Calculated properties

With DFT (LDA), we obtain for tetragonal Ti2CoAu (space group P4/mmm, #123) (remark: doubtful: it includes the strain energy of another functional's geometry) a formation energy of -0.36 eV/atom.

Calculations on trigonal In3AlN3P (space group P3m1, #156) with DFT-PBEsol yield a formation energy of -0.19 eV/atom.